DFT results

When SrCaMg4 intermetallic (#216) is calculated with r2SCAN meta-GGA, the average partial charge on strontium by Bader partitioning is 1.18 e, the average partial charge on calcium by Bader partitioning is 1.25 e and the average partial charge on magnesium by Bader partitioning is -0.61 e.

When NdZnIn intermetallic (#194) is calculated with r2SCAN meta-GGA, the bulk modulus B0 is 65 GPa.

We ran r2SCAN+rVV10 on cerium bismuth nitride (Ce2BiN) (#129) and found that its density of states at the Fermi level is 0.61 per eV per atom.

When Ni4CuN (C2/c) is calculated with r2SCAN meta-GGA, the intensity reflection coefficient at 450 nm is 50 %, the intensity reflection coefficient at 550 nm is 55 %, the intensity reflection coefficient at 633 nm is 58 % and the intensity reflection coefficient at 650 nm is 59 %.